According to DFT-LDA, Ni3Hf3Ge2Si (space group P-62m) (+3.6% biaxial strain in the (10-10) plane) has a density of states within about 0.2 eV of the Fermi level of 0.507 states/eV per atom.